1. cubic indium oxide, Gd at the In position, on the 24d site with 6 O neighbours at a mean 2.19 Å, with the pure elements as reservoirs: r²SCAN with HSE06 band edges (remark: the guest's 4f shell is frozen; not checked against measurements) defect formation energy E^f for a mid-gap Fermi level -4.29 eV, defect charge state q (EF at midgap) 0.00 e
2. InGaZnO4 (amorphous, low density, 5.24 g/cm³), Zn atom (neighbours O at 1.97, 2.03, 2.05 and 2.10 Å; H at 1.76 Å; nearest metal Ga at 3.12 Å; 1.76 Å from the defect) at interstitial H (charge 0; as H on metal; nearest metals Zn at 1.7 Å, Zn at 1.8 Å, In at 3.0 Å, Zn at 3.1 Å and Ga at 3.5 Å): LAK on r²SCAN geometries (remark: a learned potential made the glass; the structure isn't a minimum in HSE06; this form is never the stable one in HSE06) s-like net spin within the atom's PAW radius -0.014 electrons, p-electron spin moment of the atom within its PAW sphere -0.007 electrons, d-orbital spin population in the atom's PAW sphere 0.085 electrons
3. reaction SeH(CF3)⁺(g) → SeH⁺(g) + CF3(g): ωB97M-V//ωB97X-D3(BJ) (remark: not checked against measurements) ΔE of dissociation at 0 K 2.56 eV
4. a-InGaZnO (In:Ga:Zn = 3:1:1), O atom (bonded to 3 In and 1 Zn at 2.00 to 2.20 Å), defect-free, quenched sample 3: LAK on r²SCAN geometries (remark: such values missed their lab check; a learned potential made the glass) ¹⁷O quadrupolar coupling constant C_Q 2.14 MHz
5. HF on amorphous SiO2 bearing 2.1 nm⁻² –OSi(CH3)3 and 2.1 nm⁻² OH, coverage 0.69 per nm², intact: r²SCAN+rVV10 (remark: distant slab atoms move, so it may depend on the cell's size; one small patch, and a learned potential made the glass; the surface is metastable, as it has a lower form) shortest H-bond distance r(H···O), adsorbate F-H donor 1.55 angstrom, largest Δd(F-H) on adsorption 0.041 angstrom
6. RhF5 adsorbed at the Si-terminated (011) face of MnP-structured RhSi, with axes b < a < c: r²SCAN+rVV10//rev-vdW-DF2 (remark: the same calculation in rev-vdW-DF2 missed its lab check on binding energies) Gibbs free energy change on adsorption (harmonic) at 200 °C and 10 Pa -5.98 eV, Gibbs free energy change on adsorption (harmonic) at 300 °C and 10 Pa -5.70 eV, Gibbs free energy change on adsorption (harmonic) at 400 °C and 10 Pa -5.41 eV
7. rocksalt magnesium oxide, Pb at the Mg position, in its lowest form at each charge: DD-r²SCAN (remark: the supercell may bias an open shell's anisotropy; not checked against measurements) triply degenerate eigenvalue of the elastic dipole tensor (q = +1, EF = Ev, > 0 for dilatation of the crystal) 17.2 eV
8. amorphous InGaO_x (In/Ga = 3/1), O atom (bonded to 1 In and 2 Ga; 2.77 Å from the defect) at an O vacancy holding two H (charge 0; as two H on metals; the missing O was bonded to 2 In and 2 Ga; nearest metals Ga at 2.1 Å, In at 2.1 Å, Ga at 2.2 Å, In at 2.5 Å and Ga at 3.3 Å): r2SCAN (remark: such values missed their lab check; a learned potential made the glass) ¹⁷O quadrupolar coupling constant C_Q 5.19 MHz, asymmetry parameter of the nuclear quadrupole interaction 0.37
9. SiCl3CH3 adsorbed on Si-terminated IrSi(011) (axes b < a < c): rev-vdW-DF2 carbon–hydrogen bond length in the adsorbate 1.10 angstrom, carbon–silicon bond length in the adsorbate 1.84 angstrom, d_max(Si-Cl) within the adsorbate 2.07 angstrom
10. MnP-type platinum monogermanide (Pnma, #62), r2SCAN structure, axes b < a < c: r²SCAN with spin–orbit coupling ρλ along the a axis at constant λ 18.8 ×10⁻¹⁶ Ω m², ρ₀λ product along b (constant mean free path approximation) 18.4 ×10⁻¹⁶ Ω m², resistivity–mean free path product for transport along c, constant-λ approximation 20.4 ×10⁻¹⁶ Ω m², resistivity × mean free path (constant MFP, based on direction-averaged conductivity) 19.2 ×10⁻¹⁶ Ω m²
11. amorphous In-Ga-Zn oxide (In:Ga:Zn = 1:1:4), O atom (bonded to 2 Ga and 1 Zn; 3.30 Å from the defect) at an O vacancy holding one H (charge +1; as H on metal; the missing O was bonded to 1 In, 1 Ga and 2 Zn; nearest metals Ga at 1.9 Å, Zn at 2.0 Å, In at 2.5 Å, Zn at 2.6 Å and Zn at 3.3 Å): r2SCAN (remark: such values missed their lab check; a learned potential made the glass) ¹⁷O quadrupolar coupling constant C_Q 4.35 MHz, asymmetry parameter of the nuclear quadrupole interaction 0.44
12. prereaction complex for the ligand exchange AlH(CH3)2(g) + Al(C2H5)3(g) → AlH(C2H5)(CH3)(g) + Al(C2H5)2(CH3)(g), singlet: ωB97X-D3(BJ) Al···C separation for the longer bond made in the reaction 3.82 angstrom, Mayer BO of the longer Al-C bond created by the reaction 0.00
13. amorphous Ga-Zn oxide (Ga:Zn = 1:2), Zn atom (bonded to 5 O; 2.32 Å from the defect) at interstitial H (charge +1; as a hydroxyl; nearest metals Zn at 2.3 Å, Zn at 2.4 Å, Ga at 2.5 Å, Zn at 2.5 Å and Zn at 2.6 Å): r2SCAN (remark: such values missed their lab check; a learned potential made the glass) C_Q(⁶⁷Zn) -15.0 MHz, asymmetry parameter of the nuclear quadrupole interaction 0.80
14. W(110) surface, no adsorbates or surface termination groups, reaction Ru(dmbd)(CO)3 → Ru(dmbd)(CO)2* + CO* (dissociative adsorption; dmbd = 2,3-dimethylbutadiene), 1.13 nm² cell: transition-state theory on r²SCAN+rVV10 (remark: this method missed its lab check on barriers) base-10 logarithm of the rate constant (s⁻¹) at 100 °C, with the adsorbed state as the initial state 3.6, base-10 logarithm of the rate constant (s⁻¹) at 200 °C, with the adsorbed state as the initial state 5.6, base-10 logarithm of the rate constant (s⁻¹) at 300 °C, with the adsorbed state as the initial state 6.9, base-10 logarithm of the rate constant (s⁻¹) at 400 °C, with the adsorbed state as the initial state 7.8
15. an isolated pair of neutral Sn and W atoms, lowest electronic state found, relative to the separate atoms: scalar-relativistic CCSD(T) (remark: not checked against measurements; lacks spin-orbit coupling, which matters here) interaction energy at a separation of 1.1 Å 183.0 eV, interaction energy at a separation of 1.2 Å 120.4 eV, interaction energy at a separation of 1.3 Å 79.43 eV, interaction energy at a separation of 1.4 Å 52.29 eV, interaction energy at a separation of 1.5 Å 34.10 eV, interaction energy at a separation of 1.6 Å 22.01 eV
16. hydroxylated α-Al2O3(0001) with 5.1 terminal OH and 5.1 bridging OH per nm², with HfCl4 adsorbed, coverage 0.73 per nm², intact: r²SCAN+rVV10 (remark: not checked against measurements; a bond of the surface opens) adsorption energy E_ads (negative = exothermic) -2.07 eV
17. yttrium monosilicide (Cmcm, #63), Si vacancy defect: RPBE + defect scattering theory (remark: not checked against measurements; it's magnetic in only some functionals) Tr(Δρ0)/(3c) (c → 0) 69.7 μΩ cm per at.%
18. a-InGaZnO (In:Ga:Zn = 4:2:3), In atom (neighbours O at 2.03, 2.14, 2.14 and 2.23 Å; H at 1.86 Å; nearest metal Ga at 3.12 Å; 1.86 Å from the defect) at an O vacancy holding one H (charge +1; as H on metal; the missing O was bonded to 3 In; nearest metals In at 2.0 Å, In at 2.2 Å, In at 2.2 Å, Ga at 3.0 Å and Zn at 3.1 Å): HSE06 ΔSCF on r²SCAN geometries (remark: not checked against measurements; a learned potential made the glass; without the cell's charged background, about 0.2 eV higher per unit of positive charge) In 3d BE shift vs. mean In BE of the defect-free film 0.11 eV
19. Ru(0001), with a quarter layer of O in hcp hollows (2×2), C atom (bonded to H and 2 N; C-N 1.32 to 1.33 Å) of intact adsorbed 1,2,4-triazole, coverage 0.99 per nm²: RPBE ΔSCF on r²SCAN+rVV10 geometries (remark: not checked against measurements) core-level C 1s binding-energy shift (relative to C bonded to H and 2 N in gaseous triazole, 1.32 and 1.34 Å from its heavy neighbours, after adding the adsorbate-free surface's work function) -1.54 eV
20. wz-Al0.83Sc0.17N with a cation-site In concentration of 4.17%, stress-free, one quasi-random Al38Sc8In2N48 cell: r²SCAN+rVV10 low-frequency dielectric constant for E ⊥ c, clamped cell 8.78, low-frequency dielectric constant for E ∥ c, clamped cell 10.90
21. TiAl (P4/mmm), B trapped at a vacancy of Ti, B next to 4 Ti and 8 Al, including the vacancy's formation, B taken from B2H6 with release of H2, removed Ti referred to the pure element: r²SCAN+rVV10 on rescaled r²SCAN geometries (remark: not checked against measurements; run without spin, though r2SCAN would give the crystal moments; it has a very soft mode at the vacancy, so its vibrations are rough) heat of solution with the ZPE correction calculated in r2SCAN 1.53 eV
22. F at an interstitial site in amorphous In-Zn oxide (In:Zn = 1:5 at. ratio), charge -1, as a fluoride ion, with F bonded to In at 2.13 Å, In at 2.38 Å: r2SCAN (remark: a learned potential made the glass) wavenumber of the highest harmonic normal mode of the defect in a frozen host 377 1/cm, q_Bader of that F -0.81 e
23. Cu (111), bare, reaction HfCp(NMe2)3 → Hf(C5H5)(NMe2)2* + NMe2* (HfCp(NMe2)3 = (cyclopentadienyl)tris(dimethylamido)hafnium) at a full inhibitor layer of acetylacetone (enol) (bound by Hacac → C5H7O2* + ½ H2; 2.7 per nm²), 1.48 nm² cell, gas at 10 Pa: transition-state theory on r²SCAN+rVV10 (remark: not checked against measurements; a structure isn't fully relaxed; from a constrained structure, not a true saddle; the final products' energy is unknown; the inhibitors move aside, over an unknown barrier; with estimated vibrations) log10 of the net rate per site in s⁻¹ at 150 °C, ignoring competing reactions -23.9, log10 of the net rate per site in s⁻¹ at 250 °C, ignoring competing reactions -20.4, log10 of the net rate per site in s⁻¹ at 350 °C, ignoring competing reactions -18.0
24. bare Mo(110), reaction MoCl5 → MoCl4* + Cl*, 1.12 nm² cell, gas at 10 Pa: transition-state theory on rev-vdW-DF2//r²SCAN+rVV10 (remark: this method missed its lab check on sticking probabilities; a lower, reacted state exists; an upper limit; its electronic state is in doubt; no saddle was found) log10 of the net rate per site in s⁻¹ at 150 °C, ignoring competing reactions 4.2, log10 of the net rate per site in s⁻¹ at 250 °C, ignoring competing reactions 4.1, log10 of the net rate per site in s⁻¹ at 350 °C, ignoring competing reactions 4.1, log10 of the net rate per site in s⁻¹ at 450 °C, ignoring competing reactions 4.1
25. klockmannite copper(II) selenide (P63/mmc, #194), r2SCAN structure: r2SCAN areal ballistic conductance for transport normal to the (0001) plane 0.137 ×10¹⁵ S/m², areal ballistic conductance for transport normal to the (10-10) plane 0.371 ×10¹⁵ S/m², areal ballistic conductance for transport normal to the (11-20) plane 0.376 ×10¹⁵ S/m², areal ballistic conductance for transport normal to the (10-11) plane 0.365 ×10¹⁵ S/m²
26. wz-AlN:Be,Si with 16.7% Be and 16.7% Si as percentages of all cation sites, stress-free, one quasi-random Al32Be8Si8N48 cell: r2SCAN (remark: not checked against measurements) a-axis lattice parameter 3.043 angstrom, unit-cell parameter c 4.878 angstrom
27. aqueous cleavage of the Ge-O bond of Ge(OH)3-OSi(OH)3 (a cluster model of SiGe's oxide) by H2O2 (keeping its O-O bond), 3 further explicit waters, etchant at 1 mol/L, associative path: B3LYP-D4/C-PCM (remark: this method missed its lab check) G(top) − G(bottom) at 25 °C for the two points that set the ωB97M-V barrier 43.3 kJ/mol
28. zinc-blende GaAs (F-43m), Si on Ga's site next to a vacancy of As, net spin 0 μB at charge +2 and 1 μB at charge +1, in a metastable form at charge +2: HISS + one-dimensional multiphonon theory with HSE06 coupling (remark: one charge is never the lowest (negative U); the pair isn't bound at some charges; one vibration describes it poorly; such values missed their lab check badly, and real capture can be far faster) direct multiphonon hole capture cross-section at 300 K, charge state +1 2.1e-15 cm²
29. 2H-WS2 (P63/mmc), interstitial Ti: r²SCAN+rVV10 nearest-neighbour Ti–S distance, charge state 0 2.46 angstrom
30. bare (111)-oriented silver surface, ordered monolayer of the carboxylic acid C9H18O2 (R-COOH → RCOO* + ½ H2, R = octyl), 5.56 molecules per nm², 2 per cell: optB88-vdW on rev-vdW-DF2 geometries (remark: this kind of calculation missed its lab check; such changes were mostly too negative; noisy by about 0.05 eV) Φ_coated − Φ_uncoated -0.27 eV
31. regular Si-Si bond with added 2 F near the interface of nitrided SiO2 on Si(001), 1.2 Å into the Si from interface 1: HISS (remark: one site in one model; shallow levels aren't counted) most stable charge state over the full Si bandgap 0.00 e
32. gaseous OsO2, name: osmium dioxide: B2GP-PLYP-D3(BJ)//ωB97X-D3(BJ) (remark: the singlet is spin-contaminated, so the true gap is probably about twice this) singlet–triplet splitting ΔEST (singlet minus triplet, no ZPE) 0.27 eV